Calculated properties

compound  symmetry  system  method  remark  result
Na4AgCl5  Immm  -  r²SCAN+rVV10  -  K_0 33 GPa
CaLaAlO4  I4mm  -  DFT (r2SCAN)  -  average volume per atom 12.1 Å³/atom
rhombohedral intermetallic Fe3Sn2  R-3m, no. 166  -  DFT-PBEsol  -  K_0 119 GPa
Zr3N2  R-3c  (11-23) surface  DFT (r2SCAN)  -  E_vac − E_F 3.61 eV
hexagonal intermetallic Ta2MnFe3(10-11) slab  P63/mmc, no. 194  -  DFT (r2SCAN)  -  surface energy σ 2.92 J/m²
hexagonal ErInO3 (erbium indium oxide)  P63cm, no. 185  -  r²SCAN+rVV10  -  heat of formation -2.96 eV per atom
orthorhombic ErPdSi (erbium palladium silicide)  Pmmn, no. 59  (021) surface  RPBE  -  RPBE ΔE_ads(*H) -0.49 eV; RPBE ΔE_ads(*S) -2.376 eV; difference in energy of adsorption (H minus S) at the GGA-RPBE level 1.89 eV
B2 PdBe  -  neutral v_{Pd} defect, Pd-rich limit  DFT (r2SCAN)  -  energy of formation 2.04 eV
hexagonal intermetallic Nb2AuAl3  P63/mmc, no. 194  -  DFT (r2SCAN)  -  average volume per atom 16.0 Å³/atom
Ti4NiC2  I4/mmm  (112) surface  DFT (r2SCAN)  -  E_vac − E_F 3.68 eV
CdSnP2 chalcopyrite  -  -  r²SCAN+rVV10  -  G 31 GPa; modulus of elasticity 81 GPa
MnAl2Si  P42/mnm  (111) surface  DFT (r2SCAN)  -  molecular CH4 adsorption energy (DFT, r2SCAN) -0.19 eV
CaY2S4  Pnma  -  DD-r²SCANH with spin-orbit coupling  -  computed band gap 2.99 eV
monoclinic Nb2Te2S  P21/m, no. 11  -  r²SCAN+rVV10  -  average volume per atom 25.4 Å³/atom
orthorhombic Y15SnSi16 (yttrium tin silicide)  Cmm2, no. 35  -  DFT (r2SCAN)  -  average volume per atom 21.7 Å³/atom
Eu2Y  I4/mmm  -  r²SCAN+rVV10  -  heat of formation 0.05 eV per atom
Ag2InAlO4  P2/m  -  DFT (r2SCAN)  -  heat of formation -1.66 eV per atom
monoclinic Mg4Ti5SiO16  Cm, no. 8  -  r²SCANh  -  computed minimum direct band gap 4.03 eV; ρ 3.77 g/cc; energy relative to competing phases 95 meV/atom
tetragonal MgCdGe2As4(100) slab  I-4, no. 82  -  the study of adsorption in BEEF-vdW (on RPBE's structures)  -  BEEF-vdW uncertainty in the adsorption energy of OH 0.25 eV; BEEF-vdW uncertainty in the adsorption energy of OOH 0.36 eV; Bayesian error estimate σ for the difference in OH and OOH adsorption energies (BEEF-vdW) 0.18 eV
tetragonal La2Pt4ZnSi3 (lanthanum platinum zinc silicide)  P-4m2, no. 115  (112) surface  DFT (r2SCAN)  on (112), with the saddle 0.67 eV below the gas  dissociative adsorption barrier of gas-phase H2S (r2SCAN) 0.00 eV
tetragonal PbTiO4 (lead titanium oxide)  I41md, no. 109  -  r²SCAN+rVV10  -  G 62 GPa; modulus of elasticity 169 GPa
orthorhombic Y6GaS4 (yttrium gallium sulfide)  Cmcm, no. 63  (023) surface  r²SCAN+rVV10  -  surface energy σ 1.23 J/m²
triclinic Mg7In8CrF40 (magnesium indium chromium fluoride)  P-1, no. 2  (011) surface  DFT (r2SCAN)  -  surface energy σ 0.74 J/m²
trigonal BiGaTeO6  P-31c, no. 163  -  r²SCAN+rVV10  -  K_0 155 GPa